Within r2SCAN, YCuSi (P63/mmc) is found to have a transport spin polarization (negative if minority spins dominate) of 0.00 %, a lowest Drude plasma frequency in any crystal direction of 2.12 eV, a maximum directional plasma frequency ω_p,max of 3.16 eV, a bulk resistivity times mean free path, ρ_0λ of 27.1 10⁻¹⁶ Ω m², a best-axis resistivity scaling figure of merit ρ_0 × λ of 24.6 10⁻¹⁶ Ω m² and a highest ρλ among the transport axes of 33.8 10⁻¹⁶ Ω m².